First-principles data

When a surface Mg atom (bonded to 5 O, and to F of the adsorbate; 0.1 Å above the adsorbate-free surface's top heavy atom; one of 2 alike) beside intact adsorbed ClF3 on pristine MgO (100) facet (areal coverage of 0.71 per square nanometer) is calculated with r2SCAN+rVV10 (remark: at best metastable, as a reacted form is lower), the smallest bonded Mg–O distance is 2.03 Å, the length of the longest magnesium–oxygen bond is 2.21 Å and the distance from surface Mg to the bonded F atom of the adsorbate is 2.05 Å.